PBEsol run on Ga2AlB2As5 (R3m), R3m order with 20% unlike pairs finished: energy relative to the R3m order with 40% unlike pairs = 5.076 meV/atom